Simulation summary

1. potassium indium sulfide KInS₂ (space group R3̄m, no. 166): r²SCAN in-plane electron effective mass m*_ab 0.26 m₀, conduction-band effective mass along c 0.37 m₀
2. ordered Mg₀.₅Cd₀.₅Se (space group Pmc2₁, no. 26): r2SCAN+rVV10 hydrostatic pressure coefficient of the energy gap 63.4 meV/GPa, calculated band-gap deformation potential dE_g/d ln V -3.30 eV, calculated change in the smallest direct energy gap per unit volumetric strain -3.30 eV, bulk modulus 52.1 GPa